Calculated properties

trigonal Al2BAs3 [#156] (ε_[0001] = -1%, uniaxial) was studied in r2SCAN, where its energy relative to the unstrained cell equals 1.157 meV/atom and its uniaxial stress, positive in tension equals -1.859 GPa.

monoclinic Si4GeSn3 [#3] (+2.4% [001] uniaxial strain, lateral dimensions fixed) was studied in PET-MAD-S 1.6 (machine-learned potential), where its energy relative to the unstrained cell equals 4.297 meV/atom and its uniaxial stress, positive in tension equals 2.222 GPa.

Within r2SCAN, SiC [P3m1] (+1.5% uniaxial strain along [11-20]) is found to have an energy relative to the unstrained cell of 3.507 meV/atom and a uniaxial stress, positive in tension of 7.175 GPa.

Within PBEsol, Ga2Te5 [I4/m] (+2.4% uniaxial strain along [001]) is found to have an energy relative to the unstrained cell of 3.266 meV/atom and a uniaxial stress, positive in tension of 1.436 GPa.

orthorhombic SnCdPAs [#24] ((100) in-plane biaxial strain of -1%) was studied in N12, where its energy relative to the unstrained cell equals 1.503 meV/atom and its mean in-plane stress, positive in tension equals -0.832 GPa.

Within PET-MAD-S 1.6+D3(BJ) (machine-learned potential), hexagonal SnCuY3S7 [#173] (biaxially strained by +3% in the (0001) plane, cell otherwise fixed) is found to have an energy relative to the unstrained cell of 18.31 meV/atom and a mean in-plane stress, positive in tension of 4.361 GPa.

wurtzite indium arsenide [#186] (ε_[0001] = -0.8%, uniaxial) was studied in PBEsol, where its energy relative to the unstrained cell equals 0.535 meV/atom and its uniaxial stress, positive in tension equals -0.759 GPa.

Within r2SCAN+D3(BJ), tetradymite-type Bi2Te2Se (under +5.4% shear between [11-20] and [1-100]) is found to have an energy relative to the unstrained cell of 8.428 meV/atom and a shear stress of 1.517 GPa.

Within LDA, CdZn5S4Se2 [P3m1] (+6.75% shear strain between [0001] and [11-20]) is found to have an energy relative to the unstrained cell of 7.431 meV/atom and a shear stress of 1.699 GPa.

Within mBEEF, rhombohedral CdMgO2 [#166] ((0001) in-plane biaxial strain of +2%) is found to have an energy relative to the unstrained cell of 7.354 meV/atom and a mean in-plane stress, positive in tension of 5.334 GPa.

Within r2SCAN, CdZn2STe2 [I-4m2] (-3% uniaxial strain along [001]) is found to have an energy relative to the unstrained cell of 2.828 meV/atom and a uniaxial stress, positive in tension of -1.062 GPa.

rhombohedral Al3Ga2P3As2 [#160] (biaxially strained by +1% in the (0001) plane, cell otherwise fixed) was studied in r2SCAN+rVV10, where its energy relative to the unstrained cell equals 2.763 meV/atom and its mean in-plane stress, positive in tension equals 2.040 GPa.

InGa3N3As [Cm] (+1% biaxial strain in the (010) plane) was studied in HISS, where its energy relative to the unstrained cell equals 2.872 meV/atom and its mean in-plane stress, positive in tension equals 3.139 GPa.

Li2CaMgBr4Cl2 [P1] (+1% uniaxial strain along [010]) was studied in PET-MAD-S 1.6+D3(BJ) (machine-learned potential), where its energy relative to the unstrained cell equals 0.301 meV/atom and its uniaxial stress, positive in tension equals 0.387 GPa.

Within PET-OMAD-S (machine-learned potential), hexagonal diamond Si [P63/mmc] (-2% biaxial strain in the (11-20) plane) is found to have an energy relative to the unstrained cell of 8.711 meV/atom and a mean in-plane stress, positive in tension of -3.572 GPa.

cubic AuK3CsCl3 [#221] ((111) in-plane biaxial strain of +1.5%) was studied in PET-OMat-S (machine-learned potential), where its energy relative to the unstrained cell equals 0.982 meV/atom and its mean in-plane stress, positive in tension equals 0.274 GPa.

AlB4N5 [Imm2] (+2% biaxial strain in the (001) plane, other dimensions held) was studied in r2SCAN, where its energy relative to the unstrained cell equals 12.56 meV/atom and its mean in-plane stress, positive in tension equals 15.06 GPa.

CaGeO3 perovskite [Pnma] (+1% uniaxial strain along [001], other dimensions held) was studied in rigid-ion Morse (force field), where its energy relative to the unstrained cell equals 1.253 meV/atom and its uniaxial stress, positive in tension equals 3.797 GPa.

Cu2PS4 [I-42m] (+1.2% biaxial strain in the (001) plane) was studied in SevenNet-l3i5 (machine-learned potential), where its energy relative to the unstrained cell equals 0.415 meV/atom and its mean in-plane stress, positive in tension equals 0.290 GPa.

BaHgSe2 [Amm2] (-1% uniaxial strain along [100]) was studied in r2SCAN, where its energy relative to the unstrained cell equals 0.517 meV/atom and its uniaxial stress, positive in tension equals -0.518 GPa.

zinc aluminate spinel ((110) in-plane biaxial strain of -2%) was studied in PBEsol, where its energy relative to the unstrained cell equals 9.690 meV/atom and its mean in-plane stress, positive in tension equals -8.312 GPa.

rhombohedral Hg2Cd3Se5 [#160] ((10-10) in-plane biaxial strain of -1%) was studied in PET-OMat-S (machine-learned potential), where its energy relative to the unstrained cell equals 1.169 meV/atom and its mean in-plane stress, positive in tension equals -0.631 GPa.

Within MACE-MPA-0 (machine-learned potential), monoclinic calcium metaniobate [#12] ((001) in-plane biaxial strain of -0.5%) is found to have an energy relative to the unstrained cell of 0.445 meV/atom and a mean in-plane stress, positive in tension of -0.997 GPa.

Within LDA, monoclinic lithium peroxide [#12] (ε_[010] = -1.2%, uniaxial) is found to have an energy relative to the unstrained cell of 0.410 meV/atom and a uniaxial stress, positive in tension of -1.097 GPa.

Within r2SCAN+D3(BJ), tetragonal Li2KRbSe2 [#99] ((110) in-plane biaxial strain of -1.5%) is found to have an energy relative to the unstrained cell of 2.297 meV/atom and a mean in-plane stress, positive in tension of -1.026 GPa.

Within r2SCAN, Cu4SnGeS6 [Cm] (+2% biaxial strain in the (100) plane) is found to have an energy relative to the unstrained cell of 7.118 meV/atom and a mean in-plane stress, positive in tension of 2.897 GPa.

Within PET-OMAD-S+D3(BJ) (machine-learned potential), rhombohedral ZIS ((0001) in-plane biaxial strain of +0.5%) is found to have an energy relative to the unstrained cell of 0.381 meV/atom and a mean in-plane stress, positive in tension of 0.559 GPa.

Within MEAM (force field), hexagonal FeMn5 [#189] (under +1.12% shear between [11-20] and [1-100]) is found to have an energy relative to the unstrained cell of 0.188 meV/atom and a shear stress of 0.440 GPa.

YSc2InN4 [P4/mmm] (+2% biaxial strain in the (001) plane, other dimensions held) was studied in LDA, where its energy relative to the unstrained cell equals 13.44 meV/atom and its mean in-plane stress, positive in tension equals 8.646 GPa.

GaAlAsSb [Pmm2] (-1.5% biaxial strain in the (001) plane, other dimensions held) was studied in r2SCAN, where its energy relative to the unstrained cell equals 5.379 meV/atom and its mean in-plane stress, positive in tension equals -2.288 GPa.

trigonal Al3P2As [#156] (ε_[1-100] = +0.75%, uniaxial) was studied in PET-OMAD-S (machine-learned potential), where its energy relative to the unstrained cell equals 0.433 meV/atom and its uniaxial stress, positive in tension equals 0.844 GPa.

Within PET-OMat-S (machine-learned potential), NbPd4 [I4/m] (-1.5% biaxial strain in the (001) plane, other dimensions held) is found to have an energy relative to the unstrained cell of 8.992 meV/atom and a mean in-plane stress, positive in tension of -6.247 GPa.